Relaxed structures from a DFT study of the reaction N-AlMe(OiPr)* + NH2 → N-Al(OiPr)(CH2)* + NH3 (hydrogen abstraction by a radical; following N-H* + AlMe2(OiPr) → N-AlMe(OiPr)* + CH4; the grafted Al is bonded to one N and one NH2 of the surface) on AlN(10-10), with one NH2 on each top Al and one H on each top N

They can include metastable forms, forms that only their symmetry keeps from distorting, and reference structures, such as a clean host or a free molecule. Many lattices were held, and may come from another functional. Learned potentials proposed many of the starting structures, and made any amorphous part.

A slab (49 Al, 4 C, 45 H, 60 N and 1 O atoms), relaxed in r2SCAN+rVV10 with the first 72 atoms held:
159
Lattice="10.556 0 0 -4.6852 8.7729 0 0 0 30" pbc="T T F"
H 1.182 0.505 6
H 3.92 1.971 6
H 6.657 3.428 6
H -1.161 4.895 6
H 1.577 6.352 6
H 4.315 7.818 6
H 2.739 0.37 6.476
H 5.477 1.83 6.475
H 8.215 3.294 6.476
H 0.396 4.754 6.476
H 3.135 6.218 6.476
H 5.872 7.679 6.476
N 1.778 0.233 6.77
N 4.515 1.695 6.77
N 7.253 3.157 6.771
N -0.566 4.62 6.77
N 2.173 6.081 6.771
N 4.91 7.544 6.77
H 8.093 1.277 7.665
H 0.274 2.738 7.665
H 3.012 4.201 7.665
H 5.75 5.662 7.665
H -2.068 7.125 7.665
H 0.67 8.586 7.665
Al 1.391 0.721 8.49
Al 4.128 2.183 8.49
Al 6.866 3.645 8.49
Al -0.952 5.107 8.49
Al 1.786 6.569 8.49
Al 4.524 8.032 8.49
N 8.298 0.921 8.608
N 0.48 2.384 8.607
N 3.218 3.846 8.607
N 5.956 5.308 8.607
N -1.863 6.77 8.607
N 0.875 8.232 8.607
N 3.023 0.95 9.423
N 5.761 2.412 9.423
N -2.057 3.875 9.423
N 0.681 5.337 9.423
N 3.419 6.799 9.423
N -4.4 8.261 9.423
Al 6.633 0.752 9.457
Al 9.371 2.214 9.457
Al 1.553 3.676 9.457
Al 4.291 5.138 9.457
Al 7.028 6.6 9.457
Al -0.79 8.063 9.457
Al 0.003 0.001 11.213
N 6.924 0.212 11.232
Al 2.741 1.463 11.213
N -0.894 1.674 11.232
Al 5.479 2.925 11.213
N 1.844 3.136 11.232
Al -2.339 4.387 11.213
N 4.581 4.598 11.232
Al 0.398 5.849 11.213
N -3.237 6.06 11.232
Al 3.136 7.311 11.213
N -0.499 7.523 11.232
Al 5.278 0.001 12.131
N 1.648 0.214 12.116
Al 8.016 1.463 12.131
N 4.386 1.676 12.116
Al 0.198 2.925 12.131
N 7.124 3.138 12.116
Al 2.936 4.387 12.131
N -0.694 4.6 12.116
Al 5.673 5.849 12.131
N 2.043 6.062 12.116
Al -2.145 7.311 12.131
N 4.781 7.524 12.116
Al 1.378 0.737 13.908
N 8.294 0.945 13.921
Al 4.108 2.193 13.911
N 0.478 2.406 13.916
Al 6.842 3.654 13.908
N 3.215 3.866 13.919
Al -0.975 5.118 13.905
N 5.953 5.329 13.914
Al 1.765 6.58 13.9
N -1.865 6.794 13.92
Al 4.505 8.045 13.902
N 0.87 8.254 13.918
Al 6.643 0.736 14.816
N 3.02 0.949 14.825
Al -1.169 2.2 14.815
N 5.749 2.407 14.816
Al 1.569 3.649 14.816
N 8.485 3.868 14.802
Al 4.313 5.114 14.813
N 0.676 5.327 14.796
Al -3.514 6.58 14.813
N 3.413 6.788 14.79
Al -0.775 8.048 14.821
N -4.399 8.258 14.793
Al -0.002 0.035 16.56
N 6.917 0.221 16.601
Al 2.778 1.481 16.625
N -0.874 1.688 16.602
Al 5.455 2.912 16.612
N 1.856 3.125 16.607
Al 8.191 4.408 16.581
N 4.595 4.592 16.604
Al 0.382 5.879 16.566
N 7.301 6.061 16.602
Al 3.114 7.342 16.555
N -0.5 7.539 16.611
N 1.662 0.185 17.436
N 7.139 3.111 17.431
N -0.686 4.584 17.393
N 2.059 6.035 17.403
N 4.78 7.536 17.377
Al 5.287 0.003 17.546
Al 8.044 1.437 17.518
Al 0.211 2.936 17.529
Al 2.948 4.381 17.473
Al 5.654 5.87 17.524
Al -2.13 7.265 17.527
N 4.393 1.683 17.573
H -0.915 4.998 18.316
H 1.823 6.411 18.336
H 4.544 7.888 18.318
H 1.497 0.447 18.41
H 6.956 3.316 18.423
N 8.397 0.858 19.224
N -1.848 6.607 19.198
N 1.005 8.148 19.22
N 0.467 2.709 19.324
N 3.236 3.861 19.257
N 5.659 5.625 19.321
Al 4.222 2.2 19.411
H 9.282 1.209 19.581
H 1.951 8.301 19.555
H 2.317 3.764 19.7
H 3.781 4.607 19.703
H -2.645 6.281 19.732
H 0.963 1.986 19.827
H 5.925 4.774 19.802
H -1.104 6.892 19.818
H 7.693 1.101 19.911
H -0.172 3.155 19.971
H 5.641 6.404 19.965
H 0.385 8.23 20.014
O 5.785 2.718 20.053
H 2.631 0.219 20.244
C 3.203 1.053 20.669
H 8.27 2.956 20.816
H 2.503 1.654 21.265
H 7.486 4.468 21.302
H 3.878 0.594 21.404
C 6.2 2.727 21.41
C 7.564 3.398 21.523
H 6.297 1.681 21.759
H 5.077 4.479 21.991
H 4.213 2.955 22.273
C 5.192 3.437 22.308
H 7.968 3.29 22.534
H 5.533 3.435 23.348

A slab (49 Al, 4 C, 47 H, 61 N and 1 O atoms, net moment 1 μB), relaxed in r2SCAN+rVV10 with the first 72 atoms held:
162
Lattice="10.556 0 0 -4.6852 8.7729 0 0 0 30" pbc="T T F"
H 1.182 0.505 6
H 3.92 1.971 6
H 6.657 3.428 6
H -1.161 4.895 6
H 1.577 6.352 6
H 4.315 7.818 6
H 2.739 0.37 6.476
H 5.476 1.83 6.475
H 8.215 3.294 6.476
H 0.396 4.754 6.476
H 3.135 6.218 6.476
H 5.872 7.679 6.476
N 1.778 0.233 6.77
N 4.515 1.695 6.77
N 7.253 3.156 6.77
N -0.566 4.62 6.77
N 2.173 6.081 6.771
N 4.91 7.544 6.77
H 8.093 1.277 7.665
H 0.274 2.738 7.665
H 3.012 4.201 7.665
H 5.75 5.662 7.665
H -2.068 7.125 7.665
H 0.67 8.586 7.665
Al 1.391 0.721 8.49
Al 4.128 2.183 8.49
Al 6.866 3.645 8.49
Al -0.952 5.107 8.49
Al 1.786 6.569 8.49
Al 4.524 8.031 8.49
N 8.298 0.921 8.608
N 0.48 2.384 8.607
N 3.218 3.846 8.607
N 5.956 5.308 8.607
N -1.863 6.77 8.607
N 0.875 8.232 8.607
N 3.023 0.95 9.423
N 5.761 2.412 9.423
N -2.057 3.875 9.423
N 0.681 5.337 9.423
N 3.418 6.799 9.423
N -4.4 8.261 9.423
Al 6.633 0.752 9.457
Al 9.371 2.214 9.457
Al 1.553 3.676 9.457
Al 4.29 5.138 9.457
Al 7.028 6.6 9.457
Al -0.79 8.062 9.457
Al 0.003 0.001 11.213
N 6.924 0.212 11.232
Al 2.741 1.463 11.213
N -0.894 1.674 11.232
Al 5.479 2.925 11.213
N 1.844 3.136 11.232
Al -2.339 4.387 11.213
N 4.581 4.598 11.232
Al 0.398 5.849 11.213
N -3.237 6.06 11.232
Al 3.136 7.311 11.213
N -0.499 7.522 11.232
Al 5.278 0.001 12.131
N 1.648 0.214 12.116
Al 8.016 1.463 12.131
N 4.386 1.676 12.116
Al 0.198 2.925 12.131
N 7.124 3.138 12.116
Al 2.936 4.387 12.131
N -0.694 4.6 12.116
Al 5.673 5.849 12.131
N 2.043 6.062 12.116
Al -2.145 7.311 12.131
N 4.781 7.524 12.116
Al 1.378 0.735 13.908
N 8.292 0.944 13.918
Al 4.108 2.193 13.91
N 0.477 2.405 13.913
Al 6.843 3.653 13.911
N 3.215 3.867 13.916
Al -0.975 5.118 13.907
N 5.953 5.327 13.915
Al 1.764 6.579 13.902
N -1.865 6.793 13.92
Al 4.504 8.043 13.902
N 0.87 8.254 13.917
Al 6.643 0.735 14.816
N 3.022 0.947 14.822
Al -1.17 2.198 14.812
N 5.748 2.406 14.818
Al 1.568 3.651 14.81
N 8.488 3.869 14.807
Al 4.312 5.112 14.814
N 0.673 5.329 14.8
Al -3.512 6.575 14.815
N 3.413 6.786 14.792
Al -0.774 8.046 14.821
N -4.399 8.252 14.79
Al -0.007 0.031 16.554
N 6.913 0.218 16.599
Al 2.775 1.487 16.619
N -0.881 1.68 16.59
Al 5.454 2.911 16.615
N 1.856 3.128 16.591
Al 8.199 4.401 16.592
N 4.591 4.59 16.607
Al 0.378 5.874 16.576
N 7.307 6.055 16.607
Al 3.116 7.342 16.557
N -0.502 7.537 16.613
N 1.66 0.19 17.418
N 7.137 3.108 17.432
N -0.678 4.574 17.414
N 2.058 6.038 17.404
N 4.783 7.53 17.381
Al 5.285 0.005 17.544
Al 8.042 1.433 17.521
Al 0.216 2.907 17.527
Al 2.938 4.378 17.47
Al 5.656 5.863 17.527
Al -2.136 7.273 17.518
N 4.386 1.684 17.579
H 1.839 6.397 18.344
H 4.551 7.896 18.32
H 1.486 0.452 18.39
H 6.958 3.307 18.426
H -0.847 4.939 18.365
N 8.4 0.852 19.222
N -1.902 6.683 19.231
N 0.998 8.155 19.234
N 0.414 2.555 19.294
N 3.235 3.885 19.263
N 5.671 5.589 19.322
Al 4.201 2.214 19.415
H 1.958 8.336 19.52
H 9.267 1.284 19.553
H 3.825 4.627 19.663
H -2.701 6.219 19.654
H 0.981 1.873 19.774
H 2.345 3.85 19.762
H 5.915 4.723 19.788
H 7.693 1.091 19.909
H 0.239 3.334 19.928
H -1.418 7.214 19.938
H 5.698 6.36 19.976
H 0.413 8.415 20.019
O 5.77 2.705 20.054
H 0.568 6.246 20.223
H 2.506 0.318 20.251
N 0.207 5.346 20.578
C 3.18 1.069 20.678
H 8.289 3.02 20.731
H 2.558 1.709 21.318
H 7.461 4.475 21.306
H 3.833 0.522 21.373
C 6.239 2.689 21.395
H -0.345 5.604 21.403
C 7.586 3.4 21.477
H 6.382 1.637 21.707
H 5.081 4.383 22.065
H 4.283 2.824 22.346
C 5.245 3.339 22.352
H 8.031 3.268 22.468
H 5.632 3.325 23.376
